Calculated properties

With DFT (PBEsol), we obtain for tetragonal RbBrF (space group I4/mmm) an elastic stiffness coefficient c44 of 4.20 GPa, a Poisson's ratio (Hill) of 0.325, a speed of sound (longitudinal, polycrystalline) of 2.908 km/s, a polycrystalline shear wave velocity of 1.482 km/s and a Debye temperature (elastic) of 166.4 K.
With HISS, we obtain for rhombohedral Mg2ScAu4Al (space group R-3m) an electronic density of states near the Fermi level (within about 0.4 eV) of 0.283 states/eV per atom.
With DFT (PBEsol), we obtain for Sc3Pd7 (space group P-1) an electronic density of states near the Fermi level (within about 0.4 eV) of 0.340 states/eV per atom.
Calculations on rhombohedral Al9NiPt5 (space group R3) with hybrid DFT (HSE06) yield a heat of formation of -1.1 eV atom⁻¹.